Simulation summary

Calculations on hexagonal GaN (P63mc) in which Sn substitutes for 1.39% of the N (dopant concentration 6.1×10²⁰ cm⁻³) (neutral dopants in a periodic supercell, undoped r2SCAN lattice parameters, without SOC) with LAK on r2SCAN geometries (remark: not checked against measurements) yield a computed EC − EV of the undoped host of 2.699 eV. With r2SCAN on r2SCAN+rVV10 geometries, we obtain for a free-standing (110) film of 6 cation layers cut from rutile (P42/mnm) TiO2 (2×1 cell, bare, doped with 2 Dy for Ti and 1 O vacancy per 38 Å² cell, dopants in the middle layers) (remark: not checked against measurements) a solution energy (taking up bixbyite Dy2O3 and giving off rutile TiO2) of 0.786 eV per Dy and a magnitude of the dopant-induced change in the vacuum potential step across the slab of 0.69 eV. Calculations on Ag substituting for Hf in ordered Hf0.5Zr0.5O2 (space group Pc) (polar orthorhombic phase, Hf and Zr in alternate (001) planes, charge +1, spin 1, about C1 symmetry, nucleus: Hf with 7 O at 2.03 to 2.24 Å, 2.24 Å from the atom with the most spin) with DD-PBE0 on HSE06 geometries (remark: a lower, rearranged state exists) yield a Voronoi spin population of the atom of -0.007 electrons. With r²SCAN, we obtain for diffusion of Ti along the (20-21)[1-210] symmetric tilt GB in hcp Ru (remark: this method missed its lab check) an energy difference between substitutional Ti and the most stable state of Ti there of 0.00 eV and an energy of the Ti–vacancy complex on Ru sites above the most stable Ti configuration there of 1.39 eV. Calculations on a surface Hf atom (bonded to 6 O, and to N of the adsorbate; 1.8 Å below the adsorbate-free surface's top heavy atom; one of 2 alike) beside the adsorbed product of the step O-Hf(C5H5)(NMe2)2* + O → O-Hf(C5H5)(NMe2)(NMeCH2)* + OH (earlier: HfCp(NMe2)3 binds at O-H and loses NMe2 as HNMe2) on hydroxyl-covered monoclinic HfO2(-111) with OH densities of 2.3 nm⁻² (terminal) and 2.3 nm⁻² (bridging) (0.76 nm⁻² coverage) with PBEsol ΔSCF on r2SCAN+rVV10 geometries (remark: its lab check passed, but had no case like this; the product may have lower forms; less sure for a transition metal in a compound) yield a Hf 4f7/2 binding energy shift relative to the substrate peak of -0.09 eV. With optB88-vdW//rev-vdW-DF2, we obtain for Ni(EtCp) adsorbed on Al-terminated NiAl(100) (remark: the same calculation in rev-vdW-DF2 missed its lab check) a reaction energy of formation from solid nickel, gaseous CH4 and gaseous H2 of 4.47 eV. With transition-state theory with Eckart tunneling on PW6B95-D3(BJ)//ωB97X-D3(BJ), we obtain for the gas-phase reaction Si(CH3)4 + CH3CH2OH → Si(CH3)3(OCH2CH3) + CH4 (remark: the same calculation in ωB97M-V missed its lab check on rates) a log₁₀ of the rate coefficient in cm³ molecule⁻¹ s⁻¹ at 100 °C in the high-pressure limit of -40.6, a log₁₀ of the rate coefficient in cm³ molecule⁻¹ s⁻¹ at 200 °C in the high-pressure limit of -35.0, a log₁₀ of the rate coefficient in cm³ molecule⁻¹ s⁻¹ at 300 °C in the high-pressure limit of -31.4 and a log₁₀ of the rate coefficient in cm³ molecule⁻¹ s⁻¹ at 400 °C in the high-pressure limit of -28.9. With r2SCAN+rVV10, we obtain for antipolar orthorhombic (Pbca) Hf0.5Zr0.5O2 with Be on 3.12% of the cation sites and compensating vacancies on 1.56% of the O sites (clamped to the polar phase's (111) plane at +2% biaxial strain, in its own lowest orientation, one quasi-random Zr16Hf15BeO63 cell) a mean Bader net atomic charge on beryllium of 1.76 e, a mean Bader net atomic charge on hafnium of 2.73 e, a mean Bader net atomic charge on zirconium of 2.69 e and a mean Bader net atomic charge on oxygen of -1.36 e. Calculations on a surface Ti atom (bonded to 5 N, and to O of the adsorbate; 0.1 Å below the adsorbate-free surface's top heavy atom; one of 3 alike) beside intact adsorbed Si(nPr)(OMe)3 on bare TiN(100) (coverage 0.56 per nm²) with PBEsol ΔSCF on r2SCAN+rVV10 geometries (remark: its lab check passed, but had no case like this; its calibration, in a metal, may not carry over) yield a Ti 2p3/2 BE (vs. EF, one-point calibration to experiment) of 454.89 eV. Calculations on Zn solute at the Σ3 (111)[1-10] STGB in fcc Ir (substituting for Ir on the boundary plane, one solute atom per 0.77 nm²) with r²SCAN (remark: this method missed its lab check) yield a solute segregation energy, referenced to a substitutional site in bulk Ir (negative values favour segregation) of -0.20 eV. With PBEsol, we obtain for the band of the symmetric Si-C stretch of CH3 bonded to Si (one mode per cell) at the reacting site before the step O-SiMe3* + TiCl4 → O-TiCl3* + SiMe3Cl (earlier: SiMe3(NMe2) binds at O-H and loses NMe2 as HNMe2) on hydroxylated (0001) surface of α-Al2O3 at a bridging OH coverage of 15.3 nm⁻² (1.4 nm² supercell) (remark: such values missed their lab check in r2SCAN+rVV10) a harmonic vibrational frequency of 622 cm^-1. Calculations on the ligand transfer F* + Si(CH3)3(NMe2) → NMe2* + SiF(CH3)3, which hands NMe2 to a top Si atom (originally bonded to 3 N and 1 F) on β-Si3N4(0001) with 6.0 F and 6.0 NH per nm² (1.50 nm² cell) with HSE06-D3(BJ)//r2SCAN+rVV10 (remark: not checked against measurements) yield a binding energy of the reactant on the surface before reaction (negative if bound) of -0.57 eV, a ΔEr from isolated reactants to desorbed products of -0.17 eV, an E(adsorbed products) − E(separated reactants) of -0.69 eV and a desorption energy of the gaseous reaction product of 0.52 eV.